We ran rev-vdW-DF2 on cyclo[C(CH3)CH2CH2CH2CH] adsorbed on Si-terminated HfSi(210) (axes b < c < a) and found that its d(C_ads–Hf_surf), shortest is 2.78 Å and its longest carbon-carbon bond length in the adsorbate is 1.54 Å.